Mg3 Pd2 Pt1 Zn3 [P6̄2m], neutral antisite zinc on the palladium sublattice, 27-atom cell by DFT-r2SCAN -> average DOS within approximately ±0.4 eV of the Fermi level 0.333 states/eV per atom